Computed values

We ran PBEsol on YPbPO (space group P4/mmm, no. 123) and found that its near-Fermi-level density of states (DOS, window half-width ≈ 0.2 eV) is 0.205 states/eV per atom and its average Fermi velocity is 5.512 10⁵ m/s.

We ran LDA on ZrMoS3Te (space group P3m1, no. 156) and found that its volume per atom is 20.0 Å3/atom.

We ran r²SCAN+rVV10 on Ti2CO2 (space group I4/mmm, no. 139) and found that its heat of formation is -1.34 eV/atom.

When WSnS3Se (space group P3m1, no. 156) (ε_biax = -2% in the (0001) plane) is calculated with PBE+D3(BJ), the lattice constant a is 3.288 angstrom, the c-axis length is 12.71 angstrom, the mass density is 6.663 g/cm^3, the average nearest-neighbour interatomic distance is 2.525 angstrom, the shortest center-to-vertex distance in the W coordination polyhedron is 2.437 angstrom and the maximum first-shell bond length around tungsten is 2.438 angstrom.

We ran r²SCAN on Ge5C3 (space group P-43m, no. 215) and found that its bulk modulus is 137 GPa.

When TbCo3Ga2 (space group P6/mmm, no. 191) is calculated with PBE, the volume per atom is 14.9 Å3/atom.

We ran r²SCAN+rVV10 on Cs2PbGeI6 (space group Fm-3m) and found that its electron effective mass is 0.13 m_0.

When MnFe3 (space group C2/m, no. 12) (uniaxially strained by +1.5% along [001]) is calculated with PET-OMat-S (machine-learned potential) (remark: doubtful), the strain-induced change in total energy is 0.770 meV/atom and the uniaxial stress (+ tensile, − compressive) is 1.432 GPa.

When a two-dimensional (2D) nanosheet of gallium chloride is calculated with r²SCAN, the theoretical VBM–CBM gap is 4.50 eV.

When iron(III) oxychloride (space group P2/c, no. 13) (ε = +1% along [100], all other strain components zero) is calculated with LDA, the theoretical VBM–CBM gap is 0.27 eV. In experiments on unstrained FeOCl (Pmmn), the band gap is 1.9 eV.

When barium yttrium niobate (space group Fm-3m, no. 225) is calculated with r²SCAN (remark: doubtful), the reciprocal of the direction-averaged inverse hole effective mass is 1.451 m_0.

When Cs6ZnSnS6 (space group Cm, no. 8) is calculated with HSE06@PBE, the theoretical direct band gap is 3.068 eV.

We ran PBEsol on a two-dimensional (2D) nanosheet of germanium(II) telluride and found that its ionization potential (IP) is 4.08 eV.

When ordered Ta0.5Nb0.5Re (space group C2/m, no. 12) is calculated with r²SCAN (remark: doubtful: it includes the strain energy of another functional's geometry), the heat of formation is -0.21 eV/atom.

When Nb3MoS7Se (space group P3m1, no. 156) is calculated with SevenNet-0 (machine-learned potential) (remark: doubtful: it includes the strain energy of another functional's geometry), the heat of formation is -0.95 eV/atom.

When ordered W0.5Mo0.5STe (space group P-6m2, no. 187) is calculated with LDA (remark: doubtful: so small a gap may close between the k-points), the theoretical VBM–CBM gap is 0.08 eV.

We ran PBE on InGa3Al3N7 (space group Cm) (remark: doubtful: it includes the strain energy of another functional's geometry) and found that its heat of formation is -0.67 eV/atom.

We ran PET-OMat-S (machine-learned potential) on W2TeO9 (space group Cm, no. 8) and found that its volume per atom is 15.4 Å3/atom.

When In3P2As (space group P3m1, no. 156) (ε_biax = -1.5% in the (0001) plane) is calculated with SevenNet-l3i5 (machine-learned potential), the strain-induced change in total energy is 4.585 meV/atom and the avg. in-plane stress (+ = tension) is -1.831 GPa.

When cobaltous sulfide (space group P4/nmm, no. 129) is calculated with LDA, the total magnetic moment per atom is 0.12 Bohr magnetons per atom.

We ran r²SCAN on Na5VF9 (space group Pmc2_1, no. 26) and found that its theoretical k-mesh bandgap (can be wider than the actual bandgap, values under 0.1 eV given as 0) is 0.86 eV.

We ran PBE on Au6InSn (space group Pmm2, no. 25) (cell parameters taken from Cu6InSn) and found that its average nearest-neighbour interatomic distance is 2.661 angstrom and its Au-site bond length averaged over the 12 nearest neighbours is 2.817 angstrom.

We ran r²SCAN on Zr2CN (space group R-3m) (+1% biaxial strain in the (0001) plane) and found that its lattice constant a is 3.321 angstrom, its c-axis length is 16.04 angstrom, its mass density is 6.778 g/cm^3, its average nearest-neighbour interatomic distance is 2.333 angstrom, its shortest center-to-vertex distance in the Zr coordination polyhedron is 2.329 angstrom and its maximum first-shell bond length around zirconium is 2.345 angstrom.

We ran MACE-MPA-0 (machine-learned potential) on L12 La3In (space group Pm-3m) and found that its longitudinal sound velocity vl (polycrystalline) is 3.136 km/s, its transverse acoustic velocity vT in polycrystalline form is 1.820 km/s and its θD from elastic constants is 188.0 K.

When AlBP2 (space group Pmma, no. 51) is calculated with rev-vdW-DF2, the heat of formation is 0.12 eV/atom.

When ordered In0.2Ga0.8As0.2Sb0.8 (space group R3m, no. 160) is calculated with PBEsol, the lattice constant a is 4.319 angstrom, the c-axis length is 53.06 angstrom, the mass density is 5.554 g/cm^3, the average nearest-neighbour interatomic distance is 2.629 angstrom, the shortest center-to-vertex distance in the As coordination polyhedron is 2.587 angstrom and the maximum first-shell bond length around arsenic is 2.630 angstrom.

We ran PBE0 on HfZrBr4Cl4 (space group P2) and found that its theoretical VBM–CBM gap is 4.80 eV.

When KLaZr2O6 (space group Fm-3m) is calculated with LDA+U, the electron effective mass is 2.19 m_0.

When Lu2CdS4 (space group Fd-3m, no. 227) (ε_biax = -0.8% in the (001) plane) is calculated with MACE-MPA-0 (machine-learned potential), the strain-induced change in total energy is 0.714 meV/atom and the avg. in-plane stress (+ = tension) is -0.577 GPa.

We ran PBEsol on ordered Ge0.75Si0.25 (space group R3m, no. 160) (sheared by +2.4% between the [0001] and [11-20] axes) (remark: without LO-TO splitting) and found that its highest optical phonon frequency at Γ is 398 1/cm.

When ordered In0.5Ga0.5As (space group Aem2, no. 39) is calculated with SCAN, the E − E(Pmn21 ordering) is -3.770 meV/atom.

We ran PBE on CaPbZrTiO6 (space group Pm) (+2% biaxial strain in the (010) plane) and found that its theoretical direct band gap is 2.990 eV.